DFT results

| Compound | Symmetry | Theory | Incompressibility [GPa] |
|---|---|---|---|
| Cu$_{5}$Ge | R32, rhombohedral | PBEsol | 156 |
| BiCuPdSe$_{3}$ | P2$_{1}$2$_{1}$2$_{1}$, orthorhombic | r2SCAN | 47 |
| Ag$_{2}$CdGeTe$_{2}$Se$_{2}$ | C2, monoclinic | r2SCAN | 45 |
| Zn$_{16}$O$_{15}$Se | Cm, monoclinic | r2SCAN | 139 |
| Pu$_{2}$Si$_{3}$ | Cmcm, orthorhombic | r2SCAN | 88 |
| Zr$_{2}$ON$_{2}$ | C2/m, monoclinic | r2SCAN | 221 |
| Pt5CdAs | P4/mmm | r2SCAN | 205 |
| LaGaTe$_{2}$ | Cmcm, orthorhombic | r2SCAN | 47 |
| La$_{3}$InGe | Fmm2, orthorhombic | r2SCAN | 49 |
| PtAl$_{5}$ | I4/mcm, tetragonal | r2SCAN | 112 |
| V5Si | Cmmm | PBEsol | 204 |
| Mg$_{2}$RhZn$_{3}$ | R$\bar{3}$m, rhombohedral | r2SCAN+rVV10 | 105 |
| TiW$_{3}$ | Fm$\bar{3}$m, cubic | PBEsol | 266 |
| CdPdAs$_{4}$O$_{12}$ | P$\bar{3}$1m, trigonal | r2SCAN | 159 |
| Lu$_{12}$RuTa$_{3}$O$_{28}$ | C2, monoclinic | r2SCAN | 161 |
| CuZn$_{2}$AlSe$_{4}$ | I$\bar{4}$, tetragonal | r2SCAN | 69 |